First-principles data

RbSrVO₃ (Cmce); r2SCAN meta-GGA; maximum site-projected spin moment 1.710 μB
CrAlO₂Cl₂ (Pmm2), uniaxial [010] strain of +3%, laterally clamped; LDA+U; maximum site-projected spin moment 2.900 μB; energy relative to the unstrained structure 9.556 meV/atom; applied uniaxial stress (σ > 0 for tension) 6.654 GPa